Al2InN3 (space group Cc, monoclinic), (0 1 0)-oriented surface, 14.6 Å thin film by HSE06 → mean nearest-neighbour (NN) spacing 1.900 angstrom, vertical distance between the film's topmost and bottommost nuclei 12.90 angstrom, minimum interatomic distance 1.775 angstrom